Computed values

Within hybrid DFT (HSE06), AlBN2 (space group P3m1) (-4.5% biaxial strain in the (0001) plane, other dimensions held) is found to have a calculated Eg (direct) of 6.483 eV.

HfO8Ti2Zr (space group Cm) (-2% uniaxial strain along [010]) was studied in hybrid DFT (HSE06), where its calculated Eg (direct) equals 5.155 eV.

Within AM05, a two-dimensional (2D) nanosheet of PdPtS2Se2 (-0.8% biaxial strain in its plane) is found to have a calculated Eg (direct) of 1.110 eV.

MoSe2Te2W (space group P-6m2) (+1% biaxial strain in the (0001) plane, other dimensions held) was studied in HSE06@PBE (remark: doubtful: the step to a band edge, which was taken from another method's bands, may not hold here), where its calculated Eg (direct) equals 0.863 eV.

Within r2SCAN+D3(BJ), Zn4S3Te (space group P3m1) is found to have a calculated Eg (direct) of 0.839 eV.

Ge2S5SbSc (space group P3m1) was studied in hybrid DFT (HSE06), where its calculated Eg (direct) equals 1.079 eV.

PbS2Zn (space group Cm) (on the lattice of PbCdS2) was studied in rev-vdW-DF2, where its calculated Eg (direct) equals 1.271 eV.

AgAuCu2La4Se8 (space group P2) (-1.5% uniaxial strain along [010]) was studied in DFT-PBEsol, where its calculated Eg (direct) equals 0.922 eV.

Within HSE06+D3(BJ), Ga3InSe4 (space group P3m1) (+1% biaxial strain in the (0001) plane) is found to have a calculated Eg (direct) of 1.140 eV.

Within DFT-PBE, BaHfO6SrTi (space group Pmm2) is found to have a calculated Eg (direct) of 2.565 eV.

Al2Ga2InN6Sc (space group Cm) (+0.5% biaxial strain in the (100) plane) was studied in DFT (LDA), where its calculated Eg (direct) equals 2.092 eV.

Al2O6PbZr (space group R32) was studied in revTPSS, where its calculated Eg (direct) equals 2.951 eV.

Mg2O3Zn (space group C2/m) was studied in PBE0@PBE, where its calculated Eg (direct) equals 5.715 eV.

Within HSE06@PBE, CdTe3Zn2 (space group P3m1) (+1% uniaxial strain along [1-100]) is found to have a calculated Eg (direct) of 1.435 eV.

Within PBE+D3(BJ), AlB7N8 (space group P-6m2) is found to have a calculated Eg (direct) of 2.700 eV.

HfO8Zr3 (space group Cm) was studied in DFT (r2SCAN), where its calculated Eg (direct) equals 5.302 eV.